Computed values

α-cristobalite SiO2(101) with 4.9 single silanols per nm², N atom (in C4H14HfN3; bonded to 2 C and Hf; one of 2 alike) of the adsorbed product of the step O-Hf(C5H5)(NMe2)2* + NH3 → O-Hf(NH2)(NMe2)2* + CpH (earlier: HfCp(NMe2)3 binds at O-H and loses NMe2 as HNMe2), coverage 0.61 per nm²
functional: r2SCAN+rVV10
remark: the product may have lower forms
bond length N-C: 1.45 Å
bond length N-Hf: 2.02 Å
height above the adsorbate-free surface's top heavy atom: 2.7 Å